Computed values

crystal; symmetry; case; functional; remark; result
alpha-quartz SiO2; P3221; Zr on Si's site next to interstitial O, charge +2, spin 1, about C1 symmetry, nucleus: Zr with 5 O at 1.89 to 2.36 Å, part of the defect, 3.45 Å from the atom with the most spin; r2SCAN on HSE06 geometries; -; N↑ − N↓ in the atom's Voronoi cell -0.001 electrons
amorphous In-Ga-Zn oxide (In:Ga:Zn = 3:1:1); -; "O atom (bonded to 1 In, 1 Ga and 2 Zn; 2.91 Å from the defect) at an O vacancy holding one H (charge +1; as H on metal; the missing O was bonded to 3 In and 1 Ga; nearest metals Ga at 1.7 Å, In at 2.3 Å, In at 2.6 Å, In at 2.7 Å and In at 3.3 Å)"; HSE06 on r2SCAN geometries; "such values missed their lab check; a learned potential made the glass; the sign means little, as η is near 1"; ¹⁷O quadrupolar coupling constant C_Q -2.06 MHz